First-principles data

Calculations on a C atom (in a molecule with no bond to the surface; bonded to H, O and 2 C) of intact adsorbed iPrOH on amorphous SiO₂ with 4.1 OH groups/nm² (θ = 0.69 nm⁻²) with PBEsol ΔSCF on r2SCAN+rVV10 geometries (remark: its lab check passed, but had no case like this; one small patch, and a learned potential made the glass; the surface is metastable, as it has a lower form) yield a C 1s core ionization energy (relative to the vacuum level of the surface with no adsorbate, calibrated using one experimental peak) of 292.05 eV. With LAK on r2SCAN geometries, we obtain for a Zn atom (bonded to 4 O at 1.90 to 2.22 Å) in amorphous InGaZnO4 of low density (4.75 g/cm³) (defect-free, quenched sample 5) (remark: such values missed their lab check; a learned potential made the glass; the sign means little, as η is near 1) a nuclear quadrupole coupling constant C_Q of ⁶⁷Zn of 23.0 MHz.